DFT results

With HSE, we obtain for Li2InAlS4 in I-42m a mean atomic volume of 21 A^3/atom. With WC, we obtain for Ba3Mg3Sb2AsH3 in R3 a mean atomic volume of 24 A^3/atom.